Simulation summary

DFT (r2SCAN) predicts that CaInN (P4/nmm) has a formation enthalpy of -0.69 eV/atom.
DFT (r2SCAN) gives the tetragonal PbB2Se4 (100) surface (I422) (7.4 Å thick) a surface energy γ of 0.22 J/m2.
DFT-PBEsol gives the hexagonal VCaB4 (11-20) surface (P6/mmm) (9.1 Å thick) a surface energy γ of 2.28 J/m2.
DFT (r2SCAN) predicts that P at the N position (P_N) (site 2 of 2) in trigonal Al4Zr8CN3 (P-3m1) (site fraction 1/9) has an average DOS within approximately ±0.4 eV of the Fermi level of 0.359 states/eV per atom.